crystal; space group; theory; result
B6CuS3; R-3, rhombohedral; PBE; "density 3.06 g/cm^3; decomposition energy ΔEd (compound minus competing phases) 75 meV atom⁻¹; cohesive energy 5.16 eV atom⁻¹"
CsK2; P6_3/mmc, hexagonal; r2SCAN; "density 1.26 g/cm^3; decomposition energy ΔEd (compound minus competing phases) -3 meV atom⁻¹; cohesive energy 0.80 eV atom⁻¹; DOS(EF) 0.89 per eV per atom"
Cl3RbSr; Pnma, orthorhombic; r²SCAN+rVV10; mean atomic volume 32.6 Å3/atom
B4ReRu; P-6m2, hexagonal; r2SCAN; total magnetic moment per atom 0.00 μB/atom
Mg2O6TeTi; P-3, trigonal; r²SCAN+rVV10; "shear elastic modulus 39 GPa; Young's modulus of elasticity 96 GPa"
GeNa2O6Te; R3, rhombohedral; HSE06; theoretical smallest direct gap 5.08 eV
NaAlS2; R-3m; r2SCAN; heat of formation -1.39 eV atom⁻¹
Cl4CsLi3; I-4m2, tetragonal; DD-r²SCANH with spin-orbit coupling; excess of the smallest direct bandgap over the fundamental bandgap at the DD-r2SCANH level 0.00 eV